First-principles data

formula & symmetry & case & functional & remark & result \\
\hline
AuAlSe$_2$ & C2/c, monoclinic & - & DD-RSH-CAM & - & theoretical band gap E$_g$ 1.91 eV \\
MgIrGa & I4mm, tetragonal & biaxially strained by -1% in the (001) plane & PET-OMat-S (machine-learned potential) & - & lowest ω$_{opt}$(Γ) (< 0 if imaginary) 166.2 1/cm \\
ordered Sr$_{0.5}$Ca$_{0.5}$Ag & P4/mmm, tetragonal & - & hybrid DFT (HSE06) & - & density of states within about 0.2 eV of the Fermi energy 0.685 states/eV per atom \\
Zr$_3$SSe$_5$ & P3m1, trigonal & cell parameters taken from Sn$_3$SSe$_5$ & TM & - & theoretical direct band gap 1.059 eV \\
YIn$_2$AlN$_4$ & Pm, monoclinic & - & SCAN & - & volume 14.6 Å³ per atom \\
BeHgMgTe$_3$ & Imm2, orthorhombic & - & GAM & - & formation enthalpy -0.04 eV atom⁻¹ \\
Ca3Cd2As4 & C2/m & on the lattice of Ca3Cd2P4 & DFT (r2SCAN) & - & lowest ω$_{opt}$(Γ) (< 0 if imaginary) 67.89 1/cm \\
Cu$_6$SnTeSe$_4$S$_4$ & Imm2, orthorhombic & - & optB88-vdW & - & formation enthalpy -0.17 eV atom⁻¹ \\
InSi$_2$ & R-3m, rhombohedral & - & RPA@r²SCAN & - & formation enthalpy 0.28 eV atom⁻¹ \\
Ti$_4$ZnInP$_2$ & P-6m2, hexagonal & - & hybrid DFT (HSE06) & - & lowest ω$_{opt}$(Γ) (< 0 if imaginary) 74.49 1/cm \\
HfNb$_2$TaN$_4$ & P3m1, trigonal & - & hybrid DFT (HSE06) & - & volume 10.7 Å³ per atom \\
ordered In$_{0.25}$Ga$_{0.75}$Te$_{0.5}$Se$_{0.5}$ & R3m, rhombohedral & biaxially strained by +1% in the (0001) plane & DFT-LDA & - & strain energy per atom 1.481 meV per atom; avg. in-plane stress (+ = tension) 0.867 GPa \\
Mn$_4$Pd$_4$BiSb$_3$ & P-43m, cubic & - & AM05 & - & net magnetic moment μ 1.35 μB/atom \\
ordered Hg$_{0.25}$Cd$_{0.75}$Se$_{0.5}$Te$_{0.5}$ & Cmm2, orthorhombic & - & PBEsol+D3 & - & harmonic mean of the directional hole effective masses 0.105 m0 \\
HfSc$_5$Ru$_4$Ga$_2$ & I4/mmm, tetragonal & - & DFT (PBEsol) & - & bulk modulus 134 GPa \\
Ga$_3$PAs$_2$ & I4/mmm, tetragonal & cell parameters taken from In$_3$PAs$_2$ & hybrid DFT (HSE06) & - & density of states within about 0.2 eV of the Fermi energy 0.447 states/eV per atom \\
ordered Cd$_{0.8}$Hg$_{0.2}$Se$_{0.2}$Te$_{0.8}$ & R3m, rhombohedral & - & Stillinger-Weber (force field) & - & elastic stiffness constant C$_{44}$ 18.27 GPa; Voigt-Reuss-Hill Poisson ratio ν$_{VRH}$ 0.303; v$_L$ (polycrystal) 3.365 km s⁻¹; polycrystalline shear wave velocity 1.789 km s⁻¹; θ$_D$ from the mean sound velocity 186.3 K \\
Sn$_2$Ge$_5$C & Cmm2, orthorhombic & - & PET-MAD-S 1.6 (machine-learned potential) & - & bulk modulus 72 GPa \\
BeAg2TiSe4 & I-42m & - & DFT (r2SCAN) & - & lowest ω$_{opt}$(Γ) (< 0 if imaginary) 45.20 1/cm \\
In$_2$Ga$_4$Te$_3$SSe$_2$ & Cm, monoclinic & - & r²SCAN+D3(BJ) & - & electron effective mass 0.30 m0 \\
MgWRh2 & P4/mmm & +3% biaxial strain in the (100) plane & PET-OMAD-S (machine-learned potential) & - & lowest ω$_{opt}$(Γ) (< 0 if imaginary) 123.7 1/cm \\
BaSrLuBiO$_6$ & F-43m, cubic & - & hybrid DFT (HSE06) & - & volume 15.2 Å³ per atom \\
MgCu$_2$O$_4$ & Pmna, orthorhombic & - & DFT (PBEsol) & - & electron effective mass 1.22 m0 \\
ordered K$_{0.5}$Rb$_{1.5}$PtH$_2$ & P-4m2, tetragonal & uniaxial [100] strain of -2.4% & DFT (r2SCAN) & without LO-TO splitting & highest phonon wavenumber at q = 0 (without LO–TO splitting) 2018 1/cm \\